Calculated properties

MACE-MPA-0+D3(BJ) (machine-learned potential) run on O8SnZr3 (I-42m) (remark: doubtful: the cell and its end members may not have kept one structure) finished: enthalpy of mixing ΔH_mix from the P42/nmc end members ZrO2 and SnO2 = -8.457 meV per atom